Task: estimate the rVV10 result for MoPtSe₄ [P2/m, no. 10].
Answer: volumetric mass density 7.500 g/cm^3, average nearest-neighbor distance 2.581 Å, cell parameter a 5.587 Å, length of lattice vector b 3.616 Å, lattice constant c 6.652 Å and lattice angle β of the conventional cell 91.25 deg

Measurements on NbTe2 (C2/m) find a density of 7.6 g/cm³.
Task: estimate the PBEsol result for NbTe₂ [Pa3̄, no. 205].
Answer: volumetric mass density 7.414 g/cm^3, average nearest-neighbor distance 2.789 Å, cell parameter a 6.781 Å and mean bond length between the Nb site and its 6 nearest neighbours 2.789 Å

Q: What does PBEsol give for HfO₈Sn₃ [P2/m, no. 10]?
A: The volumetric mass density is 7.479 g/cm^3, the average nearest-neighbor distance is 2.070 Å, the cell parameter a is 4.791 Å, the length of lattice vector b is 3.206 Å, the lattice constant c is 9.578 Å and the lattice angle β of the conventional cell is 90.22 deg.

Task: estimate the PBE result for NiGa2Se4 [I-42m].
Answer: volumetric mass density 5.019 g/cm^3, average nearest-neighbor distance 2.399 Å, cell parameter a 5.443 Å, lattice constant c 11.48 Å and mean bond length between the Ni site and its 4 nearest neighbours 2.376 Å